Task: estimate the HSE06 on r2SCAN+rVV10 geometries result for monoclinic (P21/c) HfO2 with Er on 6.25% of the cation sites and compensating vacancies on 1.56% of the O sites (clamped to the polar phase's (001) plane at +2% biaxial strain, in its own lowest orientation, one quasi-random Hf30Er2O63 cell) (remark: not checked against measurements; 4f levels left out).
Answer: calculated band gap (counting any defect levels) 5.32 eV

Q: What does RPBE give for a Ru monomer on Re(0001) (remark: the same calculation in r2SCAN+rVV10 missed its lab check on metal adatoms)?
A: The adsorption energy from the free atom (negative if bound) is -5.161 eV.

Task: estimate the r2SCAN+rVV10//rev-vdW-DF2 result for the reaction OH* → H* + O* on Si-terminated tetragonal MoSi2(112) precovered with 12.1 O per nm² (supercell area of 1.24 nm²) (remark: the same calculation in rev-vdW-DF2 missed its lab check on clean surfaces' barriers; the surface itself rearranges; the layer rearranges into a higher form than its reference, and a lower one may exist; the layer has a lower arrangement that the search missed; the barrier may be too high, as the path starts above the reactants' lowest state; may include a further rebuilding of the surface).
Answer: activation barrier from the adsorbed reactant 1.97 eV and reverse activation barrier from the separately adsorbed products 1.55 eV

Task: estimate the r2SCAN+rVV10 result for wurtzite AlN with O on 6.25% of the anion sites and compensating vacancies on 2.08% of the cation sites ((0001) film at -3% biaxial strain, Al47N45O3 cell) (remark: not checked against measurements).
Answer: lattice constant a 3.011 Å and lattice constant c 5.042 Å

Q: What does HSE06 on r2SCAN+rVV10 geometries give for wurtzite AlN containing 25 at.% lanthanum relative to total cations (stress-free, single Al₃₆La₁₂N₄₈ special quasirandom structure, lowest-barrier path found without constraints for polarization reversal in 48 formula units) (remark: not checked against measurements)?
A: The switching barrier is 46.6 meV per formula unit.

Q: What does r2SCAN+rVV10 give for the reaction O-Hf(C5H5)(NMe2)2* + H2O → O-Hf(C5H5)(NMe2)(OH)* + HNMe2 (co-reactant's ligand exchange; following O-H* + HfCp(NMe2)3 → O-Hf(C5H5)(NMe2)2* + HNMe2; the grafted Hf is bonded to one O of the surface) on amorphous Ta2O5 with 4.7 OH per nm² (1.27 nm² cell) (remark: one patch of a glass that a learned potential made)?
A: The Hf-O distance at the transition state (a bond that the reaction forms) is 2.41 Å, the H-O distance at the transition state (a bond that the reaction forms) is 1.62 Å, the H-N distance at the transition state (a bond that the reaction forms) is 1.40 Å, the O-H distance at the transition state (a bond that the reaction breaks, shorter of two) is 1.01 Å, the O-H distance at the transition state (a bond that the reaction breaks, longer of two) is 1.14 Å and the Hf-N distance at the transition state (a bond that the reaction breaks) is 2.18 Å.

Task: estimate the r²SCAN result for polar orthorhombic (Pca21) Hf0.5Zr0.5O2 with Y on 3.12% of the cation sites, Ga on 3.12% of the cation sites and compensating vacancies on 1.56% of the O sites (stress-free, one quasi-random Hf15Zr15YGaO63 cell, uniform polarization reversal through the tetragonal structure) (remark: the same calculation in r2SCAN+rVV10 missed its lab check; real films switch at far lower fields).
Answer: intrinsic coercive field from the path's steepest slope (forward) 10.6 MV/cm and intrinsic coercive field from the path's steepest slope (backward) 5.6 MV/cm

Q: What does r²SCAN give for a Zn atom (bonded to 4 O; to 5 O without the defect; 3.63 Å from the defect) at interstitial H (charge -1; as H on metal; nearest metals Zn at 1.6 Å, Zn at 1.7 Å, Ga at 2.7 Å, In at 2.9 Å and In at 3.3 Å) in amorphous InGaZnO4 (cooled at 3 K/ps) (remark: not checked against measurements; a learned potential made the glass; usually not the lowest form at this charge; without the cell's charged background, about 0.2 eV higher per unit of positive charge; with the core hole its sign may differ)?
A: The initial-state Zn 1s binding-energy shift (relative to its element's mean in the defect-free film) is -0.36 eV and the initial-state Zn 1s binding-energy shift (relative to the same atom without the defect) is -0.18 eV.

Q: What does binary-encounter-Bethe (BEB) theory on Hartree-Fock orbitals with an ωB97M-V threshold give for gaseous CuCl(C2H4) (name: chloro(ethylene)copper) (remark: not checked against measurements; Hartree-Fock's electronic state may differ from DFT's)?
A: The peak total electron-impact ionization cross section is 10.9 Å² and the electron energy at the peak of the ionization cross section is 84 eV.

Q: What does PBEsol ΔSCF on r2SCAN+rVV10 geometries give for a surface O atom (bonded to H and Si, and to Ru of the adsorbate; 0.1 Å above the adsorbate-free surface's top heavy atom) beside the adsorbed product of the step O-Ru(C5H5)* + N2H4 → O-Ru(NHNH2)* + CpH (earlier: RuCp2 binds at O-H and loses Cp as CpH) on α-cristobalite SiO2(101) with 4.9 single silanols per nm² (coverage 0.61 per nm²) (remark: its lab check passed, but had no case like this; the product may have lower forms)?
A: The core-level O 1s binding energy (from the vacuum level of the adsorbate-free surface, calibrated to one measured line) is 539.66 eV and the core-level O 1s binding-energy shift (relative to the substrate's own line) is 1.72 eV.

Q: What does r2SCAN-D4//ωB97X-D3(BJ) give for the gas-phase dissociative ionization e⁻ + FeCp(OH) → Fe(OH) + Cp⁺ + 2 e⁻ (remark: not checked against measurements; a ground state's spin is unsure)?
A: The thermochemical threshold energy at 0 K is 11.79 eV.

Task: estimate the rev-vdW-DF2//r2SCAN+rVV10 result for the reaction O-H* + ZnEt2 → O-ZnEt* + C2H6 (first ligand exchange) on m-HfO₂(1̄11) surface with mixed hydroxylation, 2.3 bridging and 2.3 terminal OH per nm² (1.31 nm² supercell) (remark: not checked against measurements).
Answer: adsorption energy before reaction (negative if bound) -1.03 eV, reaction energy (from the separated reactants to the separated products) -1.26 eV, reaction energy (from the separated reactants to the separated products, at the best site found) -1.53 eV, reaction energy (from the separated reactants to the adsorbed products, before desorption) -1.56 eV and desorption energy of the gaseous product 0.30 eV

Q: What does r²SCAN give for interstitial Co in orthorhombic Ta₃N₅ (remark: a lower state may be missing)?
A: The local moment on the Co atom (charge 0, in its PAW sphere) is 1.26 μB.

Q: What does r2SCAN+rVV10 give for ZB GaN containing 33.3% calcium and 16.7% tantalum (cation basis) (zero stress, one Ga₂₄Ca₁₆Ta₈N₄₈ special quasirandom structure (SQS))?
A: The volume per cation site is 27.56 Å³.

Task: estimate the r²SCAN result for layered hexagonal GaN co-doped with 16.7 cat% Zn and 16.7 cat% Hf, held flat (zero stress, one Ga₃₂Zn₈Hf₈N₄₈ special quasirandom structure (SQS)) (remark: not checked against measurements).
Answer: lattice constant a 3.393 Å and lattice constant c 4.714 Å

Task: estimate the PBE0-D3(BJ)//ωB97X-D3(BJ) result for the gas-phase dissociative ionization e⁻ + MoO2Cl(NEtMe) → MoO2(NEtMe)⁺ + Cl + 2 e⁻ (remark: not checked against measurements).
Answer: thermochemical threshold energy at 0 K 12.22 eV